Relaxed structures from a DFT study of interstitial Na at the threading mixed (a+c) dislocation in AlN (P63mc)

They can include metastable forms and reference structures, such as a clean host or a free molecule. Learned potentials proposed many of the starting structures, and made any amorphous part.

The defect in the dipole's cell (Al336N336Na, charge +2, net moment 1 μB), relaxed in r2SCAN:
673
Lattice="18.421 -18.8895 1.8583 18.7425 18.8895 -2.6399 0 0 9.9566" pbc="T T T"
N 22.887 11.66 -1.528
N 16.611 11.885 -1.527
N 19.795 11.746 -1.432
Al 27.522 7.208 -1.296
N 21.591 14.385 -1.277
N 18.502 14.498 -1.263
Al 25.95 9.839 -1.213
Al 13.46 9.944 -1.245
Al 15.105 7.223 -1.055
Al 14.945 12.773 -1.092
Al 26.097 4.552 -0.982
Al 24.452 7.198 -1.037
Al 22.877 9.872 -0.981
Al 16.608 9.988 -1.007
Al 24.466 12.514 -0.992
Al 18.247 7.249 -0.917
Al 21.367 7.217 -0.911
Al 19.77 9.924 -0.909
N 20.411 17.141 -0.947
N 17.34 17.339 -0.902
Al 16.83 4.534 -0.83
Al 19.953 4.539 -0.788
Al 23.041 4.526 -0.837
Al 21.405 12.576 -0.817
Al 18.261 12.656 -0.817
Al 34.502 1.146 -0.69
Al 24.809 1.844 -0.69
Al 18.663 1.837 -0.602
Al 21.741 1.832 -0.625
Al 20.182 15.32 -0.559
Al 26.585 -0.829 -0.461
Al 29.567 -0.658 -0.531
Al 17.414 15.618 -0.382
Al 19.007 18.128 -0.215
Al 28.364 -3.496 -0.139
Al 9.44 0.464 -0.076
N 7.098 4.41 -0.022
N 31.975 4.691 -0.007
Al 6.558 0.784 0.063
Al 3.504 0.883 0.085
N 32.979 -4.114 0.159
Al 13.166 -3.672 0.262
N 8.825 7.073 0.258
Al 30.212 -6.204 0.372
Al 5.446 3.543 0.397
N 10.373 4.263 0.449
N 10.367 9.852 0.362
Al 8.628 3.434 0.591
N 29.131 4.564 0.604
N 11.964 7.107 0.592
N 27.493 7.207 0.59
N 8.721 -4.673 0.67
Al 7.193 6.199 0.681
N 13.531 9.937 0.669
N 25.917 9.86 0.673
N 7.175 -7.292 0.837
Al 11.761 -6.368 0.767
N 15.144 12.823 0.831
N 13.676 4.415 0.927
N 26.088 4.549 0.902
N 15.129 7.205 0.858
N 24.438 7.202 0.852
N 22.859 9.889 0.912
N 16.651 9.978 0.899
N 24.419 12.554 0.897
Al 10.275 -3.874 1.041
Al 10.363 6.116 0.997
N 18.265 7.239 0.987
N 21.371 7.215 0.986
N 19.776 9.93 0.991
Al 10.261 -9.024 1.067
N 32.773 -1.071 1.08
N 31.202 1.799 1.124
N 27.853 1.948 1.068
N 16.852 4.511 1.078
N 19.972 4.526 1.113
N 23.051 4.518 1.058
Al 29.065 6.365 1.077
Al 11.928 8.965 1.103
Al 27.488 8.985 1.128
N 21.376 12.611 1.081
N 18.287 12.677 1.087
N 5.835 -4.583 1.19
N 34.48 1.328 1.241
N 24.823 1.837 1.206
Al 30.691 3.763 1.158
Al 13.486 11.793 1.199
Al 8.744 -6.42 1.252
N 29.589 -0.543 1.323
N 12.493 1.614 1.312
N 15.595 1.774 1.293
N 18.686 1.818 1.299
N 21.764 1.818 1.274
N 20.072 15.352 1.334
N 26.616 -0.806 1.432
Al 13.558 6.262 1.366
Al 26.001 6.336 1.387
Al 15.073 9.031 1.387
Al 24.416 8.979 1.413
N 17.08 15.459 1.383
Al 32.841 -2.853 1.5
N 7.796 -1.972 1.511
N 20.498 -0.891 1.502
N 23.57 -0.89 1.466
Al 12.16 3.444 1.513
Al 27.648 3.736 1.483
Al 18.209 9.04 1.546
Al 16.672 11.768 1.514
N 4.739 -1.83 1.621
N 11.302 -1.339 1.632
N 14.333 -0.987 1.633
N 17.418 -0.903 1.554
Al 16.713 6.329 1.559
Al 19.835 6.33 1.618
Al 22.932 6.314 1.562
Al 21.33 9.001 1.556
Al 19.826 11.699 1.638
Al 22.914 11.651 1.56
N 22.341 -14.377 1.729
N 19.211 -3.595 1.74
N 22.287 -3.606 1.684
N 25.358 -3.6 1.692
N 28.337 -3.388 1.67
Al 34.414 -0.463 1.727
Al 15.319 3.594 1.688
Al 21.542 3.625 1.74
Al 24.613 3.641 1.657
Al 15.462 14.501 1.719
N 18.938 18.117 1.667
N 19.25 -14.297 1.79
N 24.024 -6.327 1.849
Al 7.4 -3.754 1.754
Al 31.303 -0.26 1.83
N 9.411 0.492 1.786
Al 26.387 0.994 1.847
Al 18.445 3.63 1.751
Al 21.586 14.359 1.823
N 20.952 -11.664 1.899
N 24.081 -11.739 1.917
N 22.539 -9.014 1.917
N 20.918 -6.299 1.859
N 16.152 -3.619 1.874
Al 20.257 0.921 1.948
Al 23.33 0.923 1.906
Al 29.356 1.276 1.857
Al 18.556 14.394 1.887
Al 18.838 -17.932 1.973
N 16.244 -14.169 2.016
N 19.437 -8.96 1.985
N 25.671 -9.047 1.996
N 17.83 -6.286 1.982
N 27.161 -6.287 1.96
Al 4.434 -3.641 2
N 6.564 0.822 1.952
Al 14.119 0.845 1.997
N 3.516 0.917 1.984
Al 17.183 0.914 1.971
N 17.884 -11.587 2.05
N 13.138 -3.753 2.127
Al 22.066 -1.792 2.14
Al 25.148 -1.776 2.11
Al 28.217 -1.642 2.074
Al 33.028 2.196 2.143
Al 20.423 17.103 2.142
N 16.349 -8.953 2.203
N 14.768 -6.328 2.232
Al 18.993 -1.784 2.19
Al 11.172 0.527 2.168
Al 17.381 17.244 2.203
Al 20.767 -15.272 2.253
N 30.365 -6.352 2.256
Al 23.856 -4.506 2.328
Al 15.929 -1.807 2.282
Al 9.478 -1.467 2.339
Al 6.362 -1.011 2.293
N 5.463 3.577 2.303
Al 17.736 -15.189 2.389
Al 22.488 -12.605 2.437
N 14.804 -11.579 2.409
Al 20.773 -4.49 2.352
Al 27.003 -4.426 2.362
Al 12.886 -1.962 2.405
Al 3.29 -0.901 2.363
Al 19.414 -12.537 2.513
Al 20.985 -9.879 2.527
Al 24.089 -9.933 2.526
N 13.27 -8.965 2.547
Al 19.394 -7.168 2.537
Al 22.478 -7.206 2.463
Al 25.604 -7.213 2.51
Al 17.718 -4.482 2.46
N 8.647 3.443 2.484
N 11.71 -6.343 2.645
Na 30.362 -4.079 2.568
Al 8.2 1.603 2.649
N 7.215 6.216 2.588
Al 27.216 -9.98 2.683
Al 17.922 -9.819 2.683
Al 16.339 -7.169 2.74
Al 28.756 -7.178 2.709
Al 14.705 -4.534 2.682
Al 2.063 1.849 2.7
Al 5.129 1.755 2.672
Al 16.403 -12.412 2.784
N 11.746 -11.599 2.831
N 10.14 -3.664 2.809
N 10.213 -9.004 2.947
N 10.415 6.116 2.918
Al 14.87 -14.713 3.003
Al 14.853 -9.806 2.991
N 30.592 3.695 2.96
Al 7.108 4.375 3.043
N 29.009 6.323 2.962
N 11.965 8.947 3.022
N 27.44 8.956 3.015
Al 13.292 -7.191 3.079
N 8.688 -6.369 3.13
Al 11.699 -4.55 3.145
N 13.572 11.765 3.123
Al 13.313 -12.416 3.245
Al 32.042 4.746 3.182
N 32.571 -3.097 3.259
N 13.588 6.245 3.277
N 25.957 6.301 3.276
Al 8.797 7.065 3.319
N 15.104 9.019 3.3
N 24.379 8.963 3.304
Al 11.793 -9.839 3.386
N 12.139 3.454 3.404
N 27.59 3.669 3.366
Al 10.343 9.854 3.417
N 16.715 11.742 3.432
Al 10.262 -7.248 3.516
Al 10.41 4.286 3.529
N 16.717 6.313 3.466
N 19.819 6.312 3.52
N 22.9 6.29 3.458
N 18.221 9.028 3.452
N 21.313 8.997 3.453
N 19.825 11.719 3.539
N 22.891 11.662 3.451
N 7.29 -3.665 3.619
N 34.394 -0.571 3.573
N 31.405 -0.294 3.642
N 15.3 3.573 3.595
N 21.507 3.595 3.641
N 24.572 3.598 3.554
N 15.416 14.429 3.589
N 29.374 1.203 3.712
N 18.418 3.605 3.656
Al 29.159 4.58 3.712
Al 11.942 7.109 3.65
Al 27.516 7.213 3.686
Al 13.49 9.909 3.722
N 21.566 14.391 3.715
Al 8.842 -4.628 3.791
N 20.221 0.888 3.848
N 23.296 0.884 3.807
N 26.372 0.938 3.751
Al 25.948 9.843 3.766
N 18.503 14.439 3.762
N 18.849 -17.851 3.884
Al 7.226 -7.271 3.933
N 4.349 -3.593 3.89
N 14.093 0.808 3.892
N 17.15 0.879 3.87
Al 15.111 7.203 3.926
Al 24.449 7.202 3.944
N 22.042 -1.824 4.04
N 25.15 -1.81 4.015
N 28.304 -1.712 3.996
N 11.151 0.555 4.043
N 33.046 2.13 4.008
Al 13.652 4.456 3.989
Al 26.091 4.563 4.002
Al 16.651 9.921 3.981
Al 22.879 9.873 3.998
Al 24.465 12.517 3.989
Al 15.139 12.598 3.955
N 20.404 17.122 4.038
N 18.957 -1.819 4.088
Al 32.78 -1.364 4.073
Al 16.832 4.526 4.15
Al 23.04 4.525 4.144
Al 18.259 7.227 4.065
Al 21.37 7.211 4.068
Al 19.784 9.906 4.071
N 17.338 17.186 4.076
N 20.771 -15.237 4.153
N 20.748 -4.516 4.25
N 23.862 -4.527 4.233
N 15.889 -1.849 4.177
N 9.418 -1.364 4.237
N 6.297 -0.956 4.194
Al 31.213 1.595 4.18
Al 27.826 1.986 4.237
Al 19.956 4.533 4.192
Al 18.293 12.601 4.168
Al 21.407 12.576 4.164
N 17.705 -15.115 4.281
N 22.488 -12.584 4.338
Al 5.853 -4.604 4.291
N 27.048 -4.478 4.296
N 12.867 -2.019 4.283
N 3.223 -0.86 4.258
Al 24.805 1.846 4.294
N 19.391 -12.515 4.407
N 20.968 -9.875 4.424
N 24.092 -9.931 4.432
N 19.36 -7.185 4.431
N 22.463 -7.216 4.365
N 25.607 -7.23 4.422
N 17.674 -4.514 4.352
Al 29.681 -0.545 4.393
Al 34.529 1.114 4.408
Al 12.498 1.682 4.383
Al 15.58 1.804 4.369
Al 18.665 1.834 4.377
Al 21.744 1.83 4.354
Al 20.099 15.307 4.431
Al 16.984 15.358 4.364
Al 23.567 -0.878 4.539
Al 26.655 -0.826 4.495
N 8.144 1.668 4.539
Al 17.409 -16.894 4.649
N 27.239 -9.987 4.597
N 17.882 -9.829 4.572
N 16.29 -7.189 4.627
N 28.771 -7.199 4.629
N 14.64 -4.575 4.564
Al 7.749 -2.043 4.613
Al 17.405 -0.878 4.633
Al 20.484 -0.875 4.579
N 5.082 1.798 4.569
N 2.013 1.876 4.597
N 16.339 -12.445 4.668
Al 4.726 -1.862 4.704
Al 11.278 -1.211 4.728
Al 14.324 -0.942 4.709
N 14.737 -14.933 4.752
Al 22.374 -14.397 4.807
Al 19.206 -3.575 4.82
Al 22.286 -3.59 4.759
Al 25.398 -3.581 4.75
Al 28.556 -3.483 4.824
Al 18.932 18.043 4.756
Al 19.306 -14.31 4.877
N 14.808 -9.822 4.871
Al 20.914 -6.283 4.938
Al 24.014 -6.311 4.922
Al 9.443 0.464 4.9
Al 20.972 -11.666 4.983
Al 24.079 -11.745 4.988
Al 22.537 -9.004 4.994
N 13.231 -7.224 4.962
Al 27.144 -6.29 5.017
N 11.608 -4.631 5.012
N 30.383 -4.331 4.972
Al 16.155 -3.588 4.961
Al 6.566 0.784 5.043
N 7.098 4.407 4.955
N 31.985 4.726 5.031
N 13.277 -12.441 5.117
Al 19.45 -8.951 5.073
Al 25.652 -9.045 5.062
Al 17.838 -6.265 5.067
Al 3.521 0.885 5.069
Al 33.49 3.736 5.117
Al 16.339 -14.195 5.23
Al 17.918 -11.591 5.158
Al 13.165 -3.671 5.24
N 8.821 7.062 5.233
N 11.745 -9.871 5.268
Al 16.379 -8.932 5.296
Al 14.79 -6.298 5.328
Al 30.315 -6.297 5.303
N 10.356 9.82 5.328
N 10.2 -7.282 5.396
Al 5.448 3.543 5.377
N 10.372 4.257 5.426
Al 14.857 -11.56 5.499
Al 32.181 -3.591 5.546
Al 13.311 -8.958 5.644
Al 8.628 3.431 5.569
N 29.125 4.542 5.598
N 11.96 7.092 5.568
N 27.495 7.2 5.57
N 13.501 9.912 5.637
Al 11.759 -6.362 5.746
N 8.717 -4.668 5.651
Al 7.189 6.193 5.659
N 25.918 9.857 5.653
N 7.174 -7.288 5.816
N 15.126 7.2 5.839
N 24.446 7.193 5.833
N 32.721 -1.672 5.902
N 13.676 4.411 5.906
N 26.112 4.518 5.891
N 22.86 9.887 5.892
N 16.648 9.962 5.895
N 24.415 12.553 5.877
N 15.086 12.667 5.859
Al 11.8 -11.596 5.951
Al 10.256 -9.015 6.047
Al 10.272 -3.868 6.024
N 31.139 1.854 6.024
N 23.06 4.511 6.038
Al 10.359 6.107 5.975
Al 29.07 6.347 6.043
N 18.268 7.236 5.971
N 21.375 7.213 5.966
N 19.775 9.929 5.973
N 27.933 1.858 6.126
Al 30.685 3.69 6.066
N 16.853 4.51 6.058
N 19.976 4.524 6.093
Al 11.913 8.938 6.086
Al 27.489 8.978 6.105
N 18.258 12.647 6.071
N 21.365 12.607 6.061
Al 8.742 -6.415 6.232
N 5.825 -4.579 6.171
N 24.848 1.815 6.19
Al 13.436 11.732 6.193
N 29.738 -0.789 6.302
N 34.478 1.048 6.275
N 12.493 1.612 6.291
N 15.596 1.772 6.272
N 18.689 1.817 6.278
N 21.773 1.815 6.253
Al 13.555 6.256 6.347
Al 15.123 14.497 6.34
N 20.005 15.342 6.326
N 16.832 15.366 6.279
N 23.586 -0.897 6.44
N 26.663 -0.874 6.393
Al 26.012 6.317 6.364
Al 15.062 9.026 6.369
Al 24.417 8.974 6.391
N 17.376 -16.905 6.54
N 7.792 -1.969 6.492
N 17.42 -0.903 6.532
N 20.503 -0.891 6.479
Al 12.159 3.442 6.492
Al 27.678 3.676 6.482
Al 16.713 6.328 6.539
Al 22.936 6.309 6.541
Al 18.206 9.04 6.53
Al 21.328 9.001 6.535
Al 22.908 11.651 6.538
Al 16.644 11.762 6.524
N 4.733 -1.83 6.603
N 11.3 -1.34 6.612
N 14.333 -0.988 6.611
Al 34.263 -0.793 6.64
Al 24.624 3.624 6.636
Al 19.837 6.329 6.599
Al 19.81 11.706 6.622
N 22.343 -14.375 6.708
Al 7.391 -3.75 6.735
N 19.216 -3.595 6.717
N 22.3 -3.606 6.66
N 25.401 -3.607 6.655
N 28.538 -3.567 6.747
Al 29.561 1.064 6.748
Al 15.319 3.593 6.667
Al 18.447 3.629 6.73
Al 21.547 3.623 6.719
N 18.864 18.078 6.651
N 19.247 -14.296 6.768
N 20.918 -6.3 6.837
N 24.026 -6.328 6.827
N 9.411 0.494 6.763
Al 26.421 0.947 6.819
Al 18.41 14.418 6.772
Al 21.545 14.363 6.786
N 20.945 -11.665 6.879
N 24.077 -11.742 6.894
N 22.537 -9.014 6.896
N 27.152 -6.327 6.928
N 16.154 -3.619 6.852
N 6.563 0.822 6.932
Al 17.184 0.913 6.95
Al 20.262 0.921 6.926
Al 23.341 0.916 6.885
Al 32.871 1.856 6.93
Al 18.878 -17.92 6.98
N 17.859 -11.606 7.043
N 25.665 -9.058 6.971
N 19.431 -8.966 6.967
N 17.83 -6.285 6.96
Al 4.411 -3.639 6.981
Al 31.23 -1.649 6.993
Al 14.12 0.844 6.976
N 3.515 0.91 6.966
N 33.445 3.646 7.047
N 16.218 -14.214 7.08
N 13.138 -3.755 7.105
Al 22.071 -1.792 7.116
Al 25.151 -1.785 7.09
Al 28.226 -1.706 7.063
Al 11.172 0.527 7.147
Al 17.282 17.149 7.118
Al 20.379 17.099 7.101
Al 20.77 -15.268 7.235
N 16.349 -8.95 7.182
N 30.276 -6.379 7.197
N 14.769 -6.328 7.21
Al 18.996 -1.784 7.167
Al 20.777 -4.491 7.329
Al 23.862 -4.507 7.302
Al 15.93 -1.808 7.26
Al 9.473 -1.46 7.317
Al 6.354 -1.011 7.273
Al 3.266 -0.909 7.34
N 5.46 3.574 7.283
Al 17.74 -15.201 7.396
Al 22.483 -12.605 7.417
N 14.8 -11.568 7.377
Al 22.474 -7.207 7.442
Al 17.72 -4.482 7.438
Al 26.948 -4.5 7.354
N 31.754 -3.706 7.401
Al 12.885 -1.963 7.384
Al 19.402 -12.541 7.496
Al 20.981 -9.881 7.507
Al 24.083 -9.939 7.506
N 13.271 -8.964 7.527
Al 19.391 -7.172 7.516
Al 25.584 -7.234 7.493
Al 30.014 -4.58 7.495
N 8.646 3.442 7.462
N 11.71 -6.344 7.624
Al 8.199 1.603 7.629
N 7.212 6.213 7.566
Al 27.204 -10 7.662
Al 17.91 -9.835 7.664
Al 28.688 -7.255 7.7
Al 16.34 -7.17 7.72
Al 14.706 -4.534 7.66
Al 2.044 1.827 7.676
Al 5.123 1.752 7.651
Al 16.353 -12.47 7.773
N 11.76 -11.604 7.828
N 10.139 -3.667 7.793
N 10.214 -9.007 7.927
N 10.413 6.115 7.897
N 29.017 6.308 7.93
Al 14.854 -9.811 7.967
N 30.592 3.619 7.982
Al 7.106 4.373 8.021
N 11.952 8.947 8.004
N 27.444 8.95 7.992
Al 13.293 -7.191 8.057
N 8.687 -6.371 8.11
Al 11.699 -4.552 8.124
Al 32.108 4.642 8.076
N 13.463 11.792 8.096
Al 13.341 -12.438 8.238
N 13.586 6.251 8.256
N 25.965 6.292 8.253
Al 8.796 7.064 8.3
N 15.08 9.05 8.276
N 24.379 8.96 8.281
Al 11.796 -9.844 8.366
N 12.14 3.455 8.383
N 27.611 3.642 8.355
N 16.71 6.325 8.443
N 22.899 6.291 8.436
N 21.303 9.007 8.433
N 18.191 9.07 8.434
Al 10.332 9.858 8.411
Al 10.261 -7.25 8.494
N 34.324 -0.677 8.529
N 24.574 3.593 8.529
Al 10.411 4.288 8.51
N 19.811 6.324 8.499
N 7.282 -3.666 8.6
N 29.48 1.05 8.643
N 15.3 3.576 8.573
N 18.416 3.609 8.633
N 21.505 3.598 8.618
Al 11.94 7.114 8.632
N 26.371 0.915 8.713
N 32.668 1.306 8.703
Al 29.156 4.59 8.687
Al 8.836 -4.63 8.768
N 31.158 -1.501 8.839
N 17.149 0.88 8.848
N 20.218 0.889 8.826
N 23.293 0.884 8.785
N 18.852 -17.916 8.877
Al 7.223 -7.273 8.912
N 4.326 -3.595 8.87
N 28.16 -1.734 8.948
N 14.092 0.809 8.87
N 22.021 -1.826 9.016
N 25.098 -1.819 8.992
N 11.149 0.556 9.022
Al 13.652 4.46 8.967
N 20.765 -15.252 9.134
N 18.949 -1.82 9.065
Al 27.865 1.929 9.135
Al 31.004 2.011 9.064
N 20.732 -4.521 9.226
N 23.819 -4.537 9.203
N 26.906 -4.52 9.238
Al 31.39 -3.347 9.198
N 15.886 -1.85 9.155
N 9.412 -1.361 9.213
N 6.285 -0.958 9.173
N 3.196 -0.865 9.238
Al 32.648 -0.548 9.233
N 17.709 -15.198 9.27
N 22.483 -12.591 9.316
N 22.451 -7.224 9.342
Al 5.839 -4.602 9.267
N 17.668 -4.519 9.33
N 12.865 -2.019 9.261
Al 15.579 1.806 9.346
N 19.382 -12.539 9.387
N 20.961 -9.885 9.403
N 24.084 -9.939 9.41
N 19.353 -7.193 9.409
N 25.581 -7.248 9.401
N 29.962 -4.447 9.432
Al 12.497 1.683 9.362
N 14.639 -4.577 9.543
Al 23.538 -0.878 9.523
N 8.139 1.668 9.518
N 5.071 1.796 9.548
Al 17.362 -17 9.589
N 16.315 -12.502 9.649
N 27.232 -9.994 9.576
N 17.873 -9.851 9.552
N 16.287 -7.198 9.607
N 28.724 -7.216 9.611
Al 7.742 -2.041 9.589
Al 17.401 -0.877 9.611
Al 20.472 -0.874 9.558
N 1.987 1.867 9.573
Al 22.263 -3.592 9.74
Al 25.333 -3.59 9.749
Al 4.707 -1.862 9.677
Al 11.275 -1.211 9.705
Al 14.322 -0.941 9.688
Al 22.367 -14.405 9.785
Al 19.197 -3.576 9.799
Al 19.287 -14.34 9.855
N 14.806 -9.847 9.854
N 13.232 -7.232 9.941
Al 20.905 -6.288 9.917
Al 23.997 -6.315 9.902
Al 16.152 -3.589 9.939
Al 24.074 -11.751 9.967
Al 20.963 -11.678 9.959
Al 25.644 -9.053 10.044
Al 19.441 -8.963 10.048
Al 22.531 -9.011 9.972
Al 17.834 -6.27 10.046
Al 27.102 -6.293 10.01
N 11.613 -4.636 9.99
Al 16.254 -14.306 10.083
N 13.297 -12.504 10.116
Al 17.897 -11.625 10.119
N 11.753 -9.887 10.247
Al 16.376 -8.945 10.273
Al 14.789 -6.301 10.306
N 10.204 -7.29 10.374
Al 14.861 -11.591 10.478
Al 13.314 -8.967 10.621
Al 11.812 -11.619 10.911
N 17.337 -16.9 11.485
